First-principles data

crystal & space group & case & functional & result \\
\hline
monoclinic ordered In$_{0.75}$Ga$_{0.25}$Sb & Cm, monoclinic & - & r2SCAN meta-GGA & lattice parameter a 7.906 Å; unit-cell parameter b 4.567 Å; unit cell dimension c 29.96 Å \\
tetragonal BaGa & I4/mmm, tetragonal & tin atom occupying a gallium lattice site ($\mathrm{Sn_{Ga}}$), 25% Sn doping & r2SCAN meta-GGA & lattice parameter a 7.568 Å; unit cell dimension c 9.361 Å; average distance from the impurity site to the 2 nearest atoms 2.820 Å; volume change per atom 4.283 % \\